First-principles data

We ran PBEsol on HSE06 geometries on a vanadium-for-Si substitution adjacent to a C monovacancy in 4H-silicon carbide in P63mc (4H polytype, charge +2, spin 1/2, on the hexagonal site of C and the quasi-cubic site of Si, about Cs symmetry, nucleus: Si with 4 C at 1.88 to 1.91 Å, 3.31 Å from the atom with the most spin) and found that its site spin magnetisation (Voronoi-cell integration) is 0.010 electrons.